First-principles data

Formula & System & Functional & Remark & Reverse E$_a$ relative to isolated adsorbed products [eV] \\
\hline
the reaction Si2H6* → SiH3SiH2* + H* on Ru/Si-terminated CsCl-type RuSi(110) precovered with 2.1 tmm per nm² & 0.97 nm² cell, tmm: trimethylenemethane & RPBE//rev-vdW-DF2 & a bond is so stretched that an adsorbate may be little more than its pieces & 0.74 \\
SiH$_2$I$_2$* → SiHI$_2$* + H* on Br-precovered, Si-terminated Mo$_3$Si(110) (7.4 Br/nm²) & 1.35 nm² cell & r2SCAN+rVV10//rev-vdW-DF2 & the same calculation in rev-vdW-DF2 missed its lab check on clean surfaces' barriers; the layer rearranges into a higher form than its reference, and a lower one may exist; an adsorbed state may be short-lived; only an estimate, as no saddle converged & 0.19 \\